When O vacancy with added H near the amorphous HfO$_{2}$/amorphous InGa$_{3}$Zn$_{2}$O$_{8}$ interface (a-HfO$_{2}$ side of interface 1, d = 5.8 Å) is calculated with DFT-HSE06 (remark: one site in one model; a lower structure may be missing; the passivant doesn't stay bonded at the defect; not checked against measurements), the energy gain on capture of a free H atom (positive if bound), Fermi level at the a-InGa$_{3}$Zn$_{2}$O$_{8}$ valence band maximum is 5.74 eV, the energy released on binding a free H atom, with the Fermi level at mid-gap of amorphous InGa$_{3}$Zn$_{2}$O$_{8}$ is 4.31 eV and the binding energy of H relative to a free H atom (positive if bound), Fermi level at the CBM of amorphous InGa$_{3}$Zn$_{2}$O$_{8}$ is 2.88 eV. When a C atom (bonded to 3 H and C; 0.8 Å above the adsorbate-free surface's top heavy atom) of intact adsorbed acetylacetone (enol) on amorphous Al$_{2}$O$_{3}$ bearing 7.2 OH groups per square nanometer (adsorbed at a surface density of 0.90 × 10¹⁴ per cm²) is calculated with PBEsol ΔSCF on r²SCAN+rVV10 geometries (remark: not checked against measurements; one small patch, and a learned potential made the glass; the surface is metastable, as it has a lower form), the E$_{B}$(C 1s) − E$_{B}$(C 1s of C bonded to 3 H and C in gaseous Hacac, 1.50 Å from its heavy neighbor) is 0.01 eV.